## molybdenite (molybdenum disulfide) [P6$_3$/mmc], nearest-neighbor Ta$_{Mo}$–F$_{S}$ pair, 2H polytype, at the measured lattice, charge 0, atom: S with 2 Mo at 2.41 to 2.42 Å and 1 Ta at 2.43 Å, 2.4 Å from the defect
PBEsol ΔSCF on r2SCAN geometries results
remark: such values missed their lab check, which had only other elements
binding-energy shift of the S 2p photoemission peak from its position in the defect-free material: -0.20 eV